Computed values

Q: What does r2SCAN+rVV10 give for CoAgGe2 (Pmn21) (at 4.5 GPa)?
A: The calculated VBM–CBM gap is 0.0 eV.

Q: What does PET-OMat-S (machine-learned potential) give for W₂MoO₉ (Cmmm, No. 65) ((001) biaxial strain, ε = +2.4%)?
A: The E_strain is 22.68 meV per atom and the mean in-plane stress (negative in compression) is 9.321 GPa.